{"compound": "ScGe", "space_group": "Cmcm", "method": "PBEsol", "formation energy [eV per atom]": -0.9}